Calculated properties

With ωB97M-V/SMD//B3LYP-D4 with no outer waters, we obtain for Co(H2O)6²⁺ (aq) (octahedral, S = 3/2) a partial charge on Co from IAO population analysis of 1.44 e, an average IAO charge per water ligand of 0.09 e, a charge of the most positive hydrogen atom in the intrinsic atomic orbital basis of 0.436 e and a spin population ρs(Co) of 2.80.
With r2SCAN+rVV10, we obtain for an unsupported (0001) nanosheet of 6 cation layers taken from the wurtzite polymorph of AlN (P6_3mc) (2×2 lateral supercell (A = 33 Å²), F⁻ anions added on the positive polar face and H⁺ cations on the negative one, 4 per face) (remark: not checked against measurements) an effective coordination number CN_eff for cation plane 1, starting from the surface with positive polarization charge of 5.1, an effective coordination number CN_eff for cation plane 2, starting from the surface with positive polarization charge of 3.9, an effective coordination number CN_eff for cation plane 3, starting from the surface with positive polarization charge of 4.0, an effective coordination number CN_eff for cation plane 4, starting from the surface with positive polarization charge of 4.0, an effective coordination number CN_eff for cation plane 5, starting from the surface with positive polarization charge of 3.9 and an effective coordination number CN_eff for cation plane 6, starting from the surface with positive polarization charge of 4.0.
Calculations on the reaction SiCl* + H* → HCl* + Si* on Si-terminated Mo3Si(110) with rev-vdW-DF2 (remark: not checked against measurements) yield a reaction energy for separately adsorbed reactants and products of 0.73 eV.
With r2SCAN ΔSCF on r2SCAN+rVV10 geometries, we obtain for a C atom (bonded to H, O and 2 C) of intact adsorbed iPrOH on clean α-Al2O3(0001) (adsorbed at a surface density of 0.73 × 10¹⁴ per cm²) (remark: not checked against measurements) a core-level C 1s binding-energy shift (relative to C bonded to H, O and 2 C in gaseous iPrOH) of 0.53 eV, an initial-state part of the C 1s shift (relative to C bonded to H, O and 2 C in gaseous iPrOH) of 1.42 eV and a final-state (screening) part of the C 1s shift (relative to C bonded to H, O and 2 C in gaseous iPrOH) of -0.89 eV.
With harmonic transition-state theory on r2SCAN+rVV10//rev-vdW-DF2, we obtain for the reaction cyclo[CH(SiH3)CHCHCHCH]* → cyclo[CH(SiH2)CHCHCHCH]* + H* on Si-terminated C49-TiSi2(021) (axes a < c < b) (remark: the same calculation in rev-vdW-DF2 missed its lab check on barriers) a log10 of the forward rate constant in s⁻¹ at 200 °C of 8.1, a log10 of the forward rate constant in s⁻¹ at 300 °C of 9.1, a log10 of the forward rate constant in s⁻¹ at 400 °C of 9.9, a 300 °C reverse rate constant per site at unit coverages, log10(k/s⁻¹) of 7.8 and a log10 of the probability of reaction per surface impingement from the gas at 300 °C of 0.0.
With HSE06, we obtain for rhodium at the zirconium position in baddeleyite (zirconia) a q_min (lowest stable charge state) of -3 e.
With DD-PBE0, we obtain for a-InGaZnO (In:Ga:Zn = 1:3:2) with one O atom replaced by F (fourfold O site in the pristine host with Ga at 1.89 Å and Zn at 1.99, 1.99 and 2.00 Å, EF = EC, ½F2 and ½O2 as references) (remark: a learned potential made the glass; not checked against measurements; one site in one model) an E_f (q = +1) of -0.05 eV.
With r2SCAN+rVV10 on rescaled rev-vdW-DF2 geometries, we obtain for substitutional Br at a site 1.2 Å below the Rh(110) surface (bromine relaxes away from the ideal site) (remark: the same calculation in rev-vdW-DF2 missed its lab check on pure metals) a formation energy of substitutional Br on the Rh site relative to HBr(g) − 1/2 H2(g) and Rh(s) of -0.84 eV and a segregation energy E_seg with respect to the same type of site at a depth of 5.2 Å (negative if this site is favoured) of -4.11 eV.
Calculations on a Cl atom (bonded to Si, and to Ta of the surface) of intact adsorbed SiMe3Cl on TaN(100) (cubic, clean, distorted) (adsorbed at a surface density of 0.65 × 10¹⁴ per cm²) with PBEsol ΔSCF on r2SCAN+rVV10 geometries (remark: its lab check passed, but had no case like this; the thin slab distorts; the surface is metastable, as it has a lower form; the slab is probably too thin, so it may be 0.4 eV off; at best metastable, as a reacted form is lower; the hole is probably overscreened in this small cell) yield a BE(Cl 2p3/2) relative to the Fermi edge with single-line experimental calibration of 201.10 eV.
With r2SCAN on HSE06 geometries, we obtain for a vacancy–lithium defect pair (V_Si–Li_i) in diamond cubic silicon (charge +1, spin 1, about Cs symmetry, nucleus: Si with 3 Si at 2.32 to 2.36 Å and 1 Li at 2.54 Å, 4.26 Å from the atom with the most spin) (remark: the isotropic part lacks core polarization) a ²⁹Si Fermi contact term of -59.9 MHz and an anisotropic part b of the silicon-29 hyperfine interaction (where A∥ = a + 2b) of -20.5 MHz.
With rev-vdW-DF2, we obtain for ZnMe2 adsorbed on bare Mo(110) (coverage 0.89 per nm², intact) (remark: the same calculation in r2SCAN+rVV10 missed its lab check; at best metastable, as a reacted form is lower in r2SCAN+rVV10) an adsorbate binding energy Eb (more negative = stronger binding) of -1.33 eV.
With ωB97M-V//ωB97X-D3(BJ), we obtain for the gas-phase dissociation MoFCl2⁻ → MoCl2 + F⁻ (remark: not checked against measurements) a D(0 K) of 4.02 eV.
Calculations on the gas-phase dissociative ionization e⁻ + Co(allyl)(CO)2 → Co(CO)2⁺ + allyl + 2 e⁻ with ωB97M-V//ωB97X-D3(BJ) (remark: not checked against measurements) yield a thermochemical threshold at 0 K of 9.03 eV.
Calculations on a Ga atom (with a share of the trapped electrons; neighbours O at 1.86, 1.89 and 1.90 Å; nearest metal In at 2.59 Å; 2.46 Å from the defect) at interstitial H (charge -1; as a hydroxyl; nearest metals Ga at 2.5 Å, In at 2.6 Å, In at 2.9 Å, Ga at 3.0 Å and In at 3.1 Å) in a-InGaO (In:Ga = 3:1) with r2SCAN (remark: such values missed their lab check; a learned potential made the glass; metals trap two of the electrons, and in HSE06 such forms are almost never as stable as charge +1) yield a nuclear quadrupole coupling constant C_Q of ⁷¹Ga of -14.3 MHz and a η (EFG) of 0.63.
Calculations on gaseous VCl3I⁺ (singlet, cation of: trichloroiodovanadium) with ωB97X-D3(BJ) yield a center-to-ligand V-Cl separation of 2.049 Å, a distance between the vanadium and iodine atoms of 2.369 Å, a ∠Cl–V–Cl of 110 degrees and a Cl-V-I bond angle of 109 degrees.
With r2SCAN, we obtain for an O atom (neighbours Ga at 1.87 Å (which has 4 O), Zn at 1.98 Å (4 O), In at 2.14 Å (5 O), Ga at 2.20 Å (5 O); 2.88 Å from the defect) at an O vacancy holding one H (charge 0; as H on metal; the missing O was bonded to 3 In; nearest metals In at 2.1 Å, In at 2.1 Å, In at 2.2 Å, Zn at 2.9 Å and Ga at 3.5 Å) in InGaZnO4 quenched into the amorphous state at 3 K ps⁻¹ (remark: a learned potential made the glass; it may ionize in a larger cell; this form is never the stable one in HSE06) a s-like net spin within the atom's PAW radius of 0.004 electrons and an atomic p spin population (PAW sphere) of 0.028 electrons.
With r2SCAN, we obtain for an In atom (bonded to 5 O and 1 H; to 6 O without the defect; 2.38 Å from the defect) at an O vacancy holding two H (charge 0; as two H on metals; the missing O was bonded to 3 In and 1 Zn; nearest metals In at 2.0 Å, In at 2.5 Å, Zn at 2.5 Å, In at 2.7 Å and In at 2.8 Å) in amorphous In-Ga-Zn oxide (In:Ga:Zn = 5:1:3) (remark: not checked against measurements; a learned potential made the glass; includes a lasting rearrangement of the glass; with the core hole its sign may differ) an In 1s BE shift (initial state only) vs. mean In BE of the defect-free film of 0.11 eV and an initial-state chemical shift of the In 1s XPS binding energy from the same atom's defect-free value of -0.15 eV.
Calculations on the reaction NH* + O* → OH* + N* on N/Ti-terminated TiN(100) with harmonic transition-state theory on optB88-vdW//rev-vdW-DF2 (remark: the same calculation in rev-vdW-DF2 missed its lab check on barriers) yield a log10 of the site-normalized forward rate constant in s⁻¹ at unit coverages, 200 °C of -1.9, a log10 of the site-normalized forward rate constant in s⁻¹ at unit coverages, 300 °C of 0.5, a log10 of the site-normalized forward rate constant in s⁻¹ at unit coverages, 400 °C of 2.1 and a 300 °C reverse rate constant per site at unit coverages, log10(k/s⁻¹) of 10.4.
Calculations on interstitially dissolved Si in the subsurface region of Al3Sc(111) terminated by Al and Sc (1.1 silicon atoms per nm², in the most stable of the sites lying up to 2.15 Å under the surface) with RPBE on rescaled rev-vdW-DF2 geometries (remark: the same calculation in rev-vdW-DF2 missed its lab check on pure metals; metastable, as a structure with a displaced host atom lies lower) yield an absorption energy (Si taken from solid Si, negative if exothermic) of 0.58 eV and an E_rel with respect to Si_ads of 0.94 eV.
Calculations on the reaction Zr(N(CH3)2)4* → Zr(CH3NCH2)(N(CH3)2)3* + H* on Si-terminated ZrSi2(021) (axes c < a < b) with harmonic transition-state theory on rev-vdW-DF2 (remark: this method missed its lab check on barriers) yield a log10 of the forward rate constant in s⁻¹ at 200 °C of 4.1, a log10 of the forward rate constant in s⁻¹ at 300 °C of 5.6, a log10 of the forward rate constant in s⁻¹ at 400 °C of 6.6, a 300 °C reverse rate constant per site at unit coverages, log10(k/s⁻¹) of -2.2 and a log10 of the probability of reaction per surface impingement from the gas at 300 °C of 0.0.
With scalar-relativistic r2SCAN, we obtain for a pair of neutral La and Hg atoms in vacuum (lowest state found, a positive value means Hg is the positive end of the dipole) a dipole moment at a separation of 0.4 Å of -3.12 D, a dipole moment at a separation of 0.45 Å of -4.46 D, a dipole moment at a separation of 0.5 Å of -4.62 D, a dipole moment at a separation of 0.6 Å of -3.14 D, a dipole moment at a separation of 0.7 Å of -1.07 D and a dipole moment at a separation of 0.8 Å of 1.70 D.
Calculations on diffusion of the Ni self-interstitial along the coincidence interface of NiAl(110) with Ru(0001) (coincidence lattice with 8:15 surface cells, θ = 30°, ε(Ru) = -0.2%, -2.2%) with r2SCAN (remark: this method missed its lab check; an idealized interface) yield a segregation energy of the defect from the NiAl lattice interior (negative = trapped at the boundary) of -2.03 eV.
With PBE0-D3(BJ)//ωB97X-D3(BJ), we obtain for gaseous Ir(hfac)(CO)2 (name: dicarbonyl(hexafluoroacetylacetonato)iridium) (remark: not checked against measurements) a first vertical ionization energy of 8.98 eV, an adiabatic ionization potential of 8.80 eV, an EA_vert of 1.74 eV, an adiabatic EA of 2.16 eV and a vertical photodetachment energy of the anion of 2.48 eV.
Calculations on the removal of one surface atom as RuCl(g) on initially bare Ru(0001), after adsorbing 11.9 Cl per nm² (0.76 nm² cell) with RPBE//r2SCAN+rVV10 (remark: not checked against measurements; an upper bound) yield a minimum removal energy over the sites sampled, any ligands coming from the surface of 5.11 eV.